First-principles data

## CsKCd2SbAs (space group No. 1)
hybrid DFT (HSE06) results
E_f: -0.47 eV/atom

## In2Ga3P5 (space group No. 5)
hybrid DFT (HSE06) results
remark: doubtful: it includes the strain energy of another functional's geometry
E_f: -0.42 eV/atom